Simulation summary

V3WTi2C6 [P-3m1] by PBEsol => single-crystal elastic constant C33 551.6 GPa, single-crystal elastic constant C44 237.2 GPa, ν (Hill average) 0.225, aggregate compressional wave velocity V_P 8.951 km s⁻¹, transverse sound velocity v_t of the polycrystalline aggregate 5.331 km s⁻¹, Debye temperature (elastic) 833.7 K
Ag2GeSn3Te6 [C2/m] by AM05 (remark: doubtful: it includes the strain energy of another functional's geometry) => ΔE_f -0.16 eV per atom
AsB4P2Sb [Pm], [010]–[001] shear strain: +3% by evGW0@r2SCAN => calculated lowest direct bandgap 1.326 eV
CdAl2O4 [Imma], +4.5% biaxial strain in the (001) plane, other dimensions held by HSE06 => average nearest-neighbor distance 1.924 angstrom, minimum first-shell distance around Al 1.832 angstrom, maximum first-shell bond length around aluminum 2.142 angstrom
Ir5Mn2RhZr8 [Cm] by r2SCAN => total magnetic moment per atom 0.39 Bohr magnetons per atom
AgClO2Sr2 [R-3m] by PBEsol => ε_s 7.6
L10 CoPt [P4/mmm] by r2SCAN (remark: without LO-TO splitting) => top zone-centre optical mode 209 cm-1
Sn3Ge2SiN8 [R3m], -0.5% uniaxial strain along [1-100] by PBEsol => mean atomic volume 11.2 Å^3/atom
BeCd3S2Te2 [Pm], (001)-plane biaxial strain: -1.5% by PET-OMat-S (machine-learned potential) => E_strain 3.294 meV/atom, average in-plane normal stress (+ tensile, − compressive) -1.288 GPa
C6H16ClIN2Zn [C2/c], at a pressure of 1 GPa by LDA => calculated band gap 4.56 eV
zinc polonide [P6_3mc] by HSE06 => calculated lowest direct bandgap 0.426 eV, hole effective mass (harmonic mean over directions) 0.076 m0, arithmetic mean of the Voigt and Reuss shear moduli 18.64 GPa, VRH-averaged elastic modulus E 48.44 GPa, ΔE relative to the ZB phase 7.58 meV/atom, ν (Hill average) 0.299
AlLa12Sn3 [P4/mmm], in the La12Zn3Al lattice by r2SCAN+SOC => average DOS within approximately ±0.4 eV of the Fermi level 1.113 states/eV per atom
Zr2TiCo3Cu6 [Fmmm], -0.8% biaxial strain in the (001) plane by PBEsol => mean atomic volume 12.7 Å^3/atom
Pd3Sb2Sn3 [R-3m] by PBEsol+DMFT => maximum dynamically screened moment of a d shell in the paramagnetic state 0.019 μB, largest instantaneous d-electron local moment 0.669 μB, m*/m_band 1.012
V4ZnC2As [P-6m2] by mBEEF => average DOS within approximately ±0.2 eV of the Fermi level 0.546 states/eV per atom
Hf2NOZr6 [P4/mmm], P4/mmm-ordered, unlike-pair fraction 67% by PBEsol => mean atomic volume 18.1 Å^3/atom